| Formula | Space group | System | Theory | Remark | Result |
|---|---|---|---|---|---|
| GaInZnO4 | R3m | Y on the In site (YIn), ordered model, neutral, 1e20 defects/cm³ | HSE06 (partly with r2SCAN force constants) + T-matrix and Boltzmann transport | the same calculation in r2SCAN missed its lab check; the real, disordered material conducts heat much less well | average phonon-defect scattering rate at 2 THz due to force-constant changes only 3.2 ns⁻¹ |
| 3C-SiC | F-43m | Co on C's site, charge +2, 1 unpaired electron, Co relaxed off the site, like an interstitial beside a vacancy, no free-carrier scattering, 1e20 defects/cm³ | HSE06 (partly with r2SCAN force constants) + T-matrix and Boltzmann transport | the same calculation in r2SCAN missed its lab check on dopants that give free carriers; the defect's scattering is probably a little low; leaves out scattering by the defect's spin or reorientation; from a small supercell, whose images affect the defect strongly; rough, as a distortion around the defect is nearly unstable | average phonon-defect scattering rate at 2 THz due to force-constant changes only 2.0 ns⁻¹; average phonon-defect scattering rate at 3 THz due to force-constant changes only 26 ns⁻¹; average phonon-defect scattering rate at 4 THz due to force-constant changes only 420 ns⁻¹; average phonon-defect scattering rate at 6 THz due to force-constant changes only 120 ns⁻¹; average phonon-defect scattering rate at 8 THz due to force-constant changes only 150 ns⁻¹; average phonon-defect scattering rate at 12 THz due to force-constant changes only 130 ns⁻¹ |